First-principles data

crystal, case, method, remark, result
Ga adatom on free-standing O-doped 1H-MoSe2 monolayer (one upper-face Se replaced by O), "relaxed adsorption geometry, approach from above", r²SCAN+rVV10, this method missed its lab check, z (mid-plane of the sheet = 0) 2.99 Å
Cs adatom on free-standing O-doped 1H-TaS2 monolayer (one upper-face S replaced by O), "relaxed adsorption geometry, approach from above", rev-vdW-DF2, the same calculation in r2SCAN+rVV10 missed its lab check, z (mid-plane of the sheet = 0) 3.86 Å
one cadmium atom on an unsupported 1H-WS2 monolayer with two neighbouring sulfur vacancies on the upper side, transition state for permeation through the layer, r²SCAN+rVV10, -, z (mid-plane of the sheet = 0) -0.02 Å; Bader partial charge of cadmium 0.34 e; Cd magnetic moment (Hirshfeld) 0.00 Bohr magnetons; total spin moment of the cell 0.0 Bohr magnetons; minimum Cd–S distance 2.48 Å; minimum Cd–W distance 2.56 Å
one strontium atom on an unsupported 1H-WS2 monolayer with two neighbouring sulfur vacancies on the upper side, "relaxed adsorption geometry, approach from above", r²SCAN+rVV10, this method missed its lab check, z (mid-plane of the sheet = 0) 2.79 Å
Hf adatom on free-standing O-doped 1H-WSe2 monolayer (one upper-face Se replaced by O), "relaxed adsorption geometry, approach from above", r²SCAN+rVV10, this method missed its lab check, z (mid-plane of the sheet = 0) 2.17 Å
"Y/h-BN free-standing monolayer with a pentagon-heptagon grain boundary, tilt angle 21.8°, homoelemental N-N bonds (one Y atom)", "relaxed adsorption geometry, approach from above", r²SCAN+rVV10, this method missed its lab check, z (mid-plane of the sheet = 0) 2.17 Å
individual Nb atom on a free-standing 1H-MoSe2 membrane with a defect cut from its upper face by removing one Mo and three Se atoms bonded to it, "relaxed adsorption geometry, approach from above", r²SCAN+rVV10, this method missed its lab check, z (mid-plane of the sheet = 0) 0.28 Å
individual Cs atom on a free-standing 1H-WS2 membrane with a defect cut from its upper face by removing one W and three S atoms bonded to it, transition state for permeation through the layer, r²SCAN+rVV10, -, z (mid-plane of the sheet = 0) -0.64 Å; Bader partial charge of cesium 0.65 e; Cs magnetic moment (Hirshfeld) 0.02 Bohr magnetons; total spin moment of the cell 1 Bohr magnetons; minimum Cs–S distance 2.89 Å; minimum Cs–W distance 3.12 Å
one Sc atom on free-standing monolayer 1H-WSe2 with two neighbouring Se vacancies in the upper face, where it lands from above, r²SCAN+rVV10, this method missed its lab check, z (mid-plane of the sheet = 0) 2.09 Å
single Ca atom on freestanding 1H-NbS2 monolayer with one S vacancy in the top S layer, transition state for permeation through the layer, rev-vdW-DF2, -, z (mid-plane of the sheet = 0) -0.29 Å; Bader partial charge of calcium 1.35 e; Ca magnetic moment (Hirshfeld) 0.00 Bohr magnetons; total spin moment of the cell 0.0 Bohr magnetons; minimum Ca–S distance 2.54 Å; minimum Ca–Nb distance 3.25 Å
Y adatom on free-standing O-doped 1H-MoSe2 monolayer (one upper-face Se replaced by O), transition state for permeation through the layer, r²SCAN+rVV10, -, z (mid-plane of the sheet = 0) -1.82 Å; Bader partial charge of yttrium 1.86 e; Y magnetic moment (Hirshfeld) 0.07 Bohr magnetons; total spin moment of the cell 1 Bohr magnetons; minimum Y–O distance 2.20 Å; minimum Y–Se distance 2.54 Å
single Re atom on freestanding 1T-ZrS2 monolayer with one S vacancy in the top S layer, "relaxed adsorption geometry, approach from above", r²SCAN+rVV10, this method missed its lab check, z (mid-plane of the sheet = 0) 1.60 Å
one Zr atom on free-standing monolayer 1H-WS2 with two neighbouring S vacancies in the upper face, at the transition state for passing through, r²SCAN+rVV10, -, z (mid-plane of the sheet = 0) 0.45 Å; Bader partial charge of zirconium 1.32 e; Zr magnetic moment (Hirshfeld) 0.00 Bohr magnetons; total spin moment of the cell 0.0 Bohr magnetons; minimum Zr–S distance 2.50 Å; minimum Zr–W distance 2.54 Å
one He atom on free-standing monolayer 1H-MoS2 with a vacancy of one Mo and three of its S neighbours (cut from the upper face), physisorbed at its equilibrium site on the upper side, r²SCAN+rVV10, "the defect has reconstructed, with an atom moved to another site", perpendicular height above the median plane of the sheet 3.40 Å; lateral offset from the center of the defect 1.83 Å; AIM atomic charge q(He) -0.01 e; shortest distance between the guest He and the Mo atoms of the sheet 4.03 Å; shortest distance between the guest He and the S atoms of the sheet 3.66 Å; maximum displacement d_max of any atom in the sheet 0.01 Å
single Sc atom on suspended h-BN monolayer containing one Stone-Wales (5-7-7-5) defect, "relaxed adsorption geometry, approach from above", r²SCAN+rVV10, this method missed its lab check, z (mid-plane of the sheet = 0) 0.87 Å
single He atom on free-standing monolayer 1H-MoSe2 with O substituting one Se in the top layer, physisorbed at its equilibrium site on the upper side, r²SCAN+rVV10, -, perpendicular height above the median plane of the sheet 4.08 Å; lateral offset from the center of the defect 0.06 Å; AIM atomic charge q(He) -0.01 e; shortest distance between the guest He and the O atoms of the sheet 2.99 Å; shortest distance between the guest He and the Se atoms of the sheet 3.90 Å; maximum displacement d_max of any atom in the sheet 0.00 Å
individual Cd atom on a free-standing 1H-WSe2 membrane with a defect cut from its upper face by removing one W and three Se atoms bonded to it, transition state for permeation through the layer, r²SCAN+rVV10, -, z (mid-plane of the sheet = 0) -0.38 Å; Bader partial charge of cadmium 0.50 e; Cd magnetic moment (Hirshfeld) 0.00 Bohr magnetons; total spin moment of the cell 0.0 Bohr magnetons; minimum Cd–Se distance 2.53 Å; minimum Cd–W distance 3.03 Å
Sr adatom on free-standing O-doped 1H-TaS2 monolayer (one upper-face S replaced by O), "adsorption geometry, approach from the underside", rev-vdW-DF2, the same calculation in r2SCAN+rVV10 missed its lab check, z (mid-plane of the sheet = 0) -3.42 Å